Simulation summary

An O self-interstitial in o-HfO₂ [Pca2₁] (charge +1, spin 1/2, about C1 symmetry, nucleus: Hf with 7 O at 2.03 to 2.25 Å, 4.56 Å from the atom with the most spin) was studied in r2SCAN on HSE06 geometries (remark: this charge is never the stable one; the electron may be partly the host's own; the isotropic part lacks core polarization), where its Hf-177 isotropic HFCC equals 6.86 MHz and its axial part (A∥ − A_iso)/2 of the ¹⁷⁷Hf hyperfine tensor equals 1.13 MHz.
Within PBEsol on HSE06 geometries, Al on Zr's site in HfZrO4 [Pc] (polar orthorhombic phase, Hf and Zr in alternate (001) planes, charge +1, spin 1, about C1 symmetry, nucleus: Hf with 7 O at 2.09 to 2.21 Å, 2.17 Å from the atom with the most spin) (remark: a lower, rearranged state exists; the isotropic part lacks core polarization) is found to have a Hf-177 isotropic HFCC of -7.76 MHz and an axial part (A∥ − A_iso)/2 of the ¹⁷⁷Hf hyperfine tensor of -0.33 MHz.
Within PBEsol on HSE06 geometries, a Si vacancy adjacent to an O vacancy in HfSiO₄ [I4₁/amd] (charge -1, spin 1/2, about C1 symmetry, nucleus: Hf with 8 O at 1.99 to 2.41 Å, 2.13 Å from the atom with the most spin) (remark: this charge is never the stable one; the isotropic part lacks core polarization) is found to have a Hf-177 isotropic HFCC of -2.20 MHz and an axial part (A∥ − A_iso)/2 of the ¹⁷⁷Hf hyperfine tensor of 1.50 MHz.